Calculated properties

## calcium metastannate in C2/m
vdW-DF-cx results
calculated smallest direct gap: 2.431 eV

## Li-Nb-Pt-Zn compound LiNbPtZn in F-43m
PBEsol+DMFT results
calculated band gap: 0.34 eV

## La-Hf-Ir compound LaHfIr<sub>2</sub> in P4/mmm
r2SCAN meta-GGA results
resistivity times mean free path, ρλ (in the basal plane): 11.31 10⁻¹⁶ Ω m²
resistivity times mean free path, ρλ (along c): 9.299 10⁻¹⁶ Ω m²

## Nb-Pb compound Nb<sub>5</sub>Pb in Cmmm
PET-OMAD-S (machine-learned potential) results
remark: without LO-TO splitting
highest zone-center phonon: 221 cm-1

## Zr3Ti5N4 in Imm2
DFT (PBEsol) results
volume: 13.4 Å³/atom

## SnNI in P4/nmm
vdW-DF2 results
volume: 26.7 Å³/atom

## ZnCrF<sub>6</sub> (zinc chromium fluoride) in R-3, -1.2% [0001] uniaxial strain
mBJ results
magnetic moment: 0.25 μB/atom

## Zr<sub>4</sub>Fe<sub>2</sub>Pd<sub>2</sub>Bi<sub>3</sub>Sb in C2
HSE06 hybrid DFT results
calculated band gap: 1.04 eV

## SrCaS2O8 in R-3
PBEsol+D3(BJ) results
volume: 12.3 Å³/atom

## Ba-Li compound Ba<sub>2</sub>Li in I4/mcm, with the lattice vectors of Ba<sub>2</sub>Zn
DFT (PBEsol) results
calculated band gap: 0.00 eV

## NbMo4Si in Amm2, +2% uniaxial strain along [001]
HSE06 hybrid DFT results
lowest optical phonon at the zone centre (negative if imaginary): 111.3 cm⁻¹

## Ba-Ag compound Ba<sub>4</sub>Ag in Pm-3m
r2SCAN meta-GGA results
remark: without LO-TO splitting
highest zone-center phonon: 105 cm-1